Calculated properties

We ran HISS on near-interfacial V_O defect with one N atom added, a-HfO2 on a-SiO2 (d_int = 1.5 Å (in a-SiO2, from interface #1)) (remark: one site in one model; not checked against measurements) and found that its energy released on binding a free N atom, with the defect in charge state +1 both before and after is 4.35 eV, its energy released on binding a free N atom, with the defect in charge state 0 both before and after is 5.34 eV, its binding energy Eb referenced to an isolated N atom, positive for a bound state, for the Fermi level at the valence band maximum of amorphous HfO2 is -0.12 eV, its dissociation energy for release of a free N atom, EF at midgap of a-HfO2 is 4.67 eV and its detachment energy of nitrogen as a free atom when the Fermi level lies at the conduction band edge of amorphous HfO2 is 9.54 eV.